First-principles data

compound & system & theory & remark & log10 of the uptake rate on Mo(110) over that on Al2O3 (150 °C) & log10 of the uptake rate on Mo(110) over that on Al2O3 (250 °C) & log10 of the uptake rate on Mo(110) over that on Al2O3 (350 °C) \\
\hline
bare Mo(110) versus amorphous Al2O3 with 7.2 OH per nm² & initial uptake of trimethylgallium with no inhibitor, precursor at 10 Pa & transition-state theory on rev-vdW-DF2//r2SCAN+rVV10 (no better than guessing on published processes) & this method missed its lab check on sticking probabilities; first steps on ideal surfaces, not a film's selectivity; one patch of a glass that a learned potential made; the slab has a lower form; this approach missed its lab check on selectivity; uptake on Mo(110) may be too high & 0.0 & 0.0 & 0.3 \\